Computed values

Compound & Space group & Case & Method & Result \\
\hline
orthorhombic Nb(S$_{2}$)(P$_{2}$S$_{6}$) & Cmce, orthorhombic & electrons & HSE06+SOC & peak thermoelectric power factor per relaxation time at room temperature 5.2 ×10¹⁰ W/(m K² s); peak thermoelectric power factor per relaxation time at 600 K 8.0 ×10¹⁰ W/(m K² s); peak thermoelectric power factor per relaxation time at 900 K 9.8 ×10¹⁰ W/(m K² s) \\
orthorhombic Ag$_{2}$NiCoF$_{7}$ & Imma, orthorhombic & - & HSE & theoretical minimum direct band gap 1.94 eV \\
triclinic Li$_{2}$SrIrF$_{8}$ & P-1, triclinic & - & r²SCAN & magnitude of m$_{s}$(Ir) with SOC 0.31 Bohr magnetons \\
orthorhombic Ca$_{3}$IrCu$_{2}$ & Pnma, orthorhombic & 193Ir Mössbauer spectrum & r²SCAN & Ir quadrupole splitting 1.78 mm/s; principal component of the electric field gradient at the iridium site 11.4 ×10²¹ V/m²; electric field gradient asymmetry η at the iridium nucleus 0.26 \\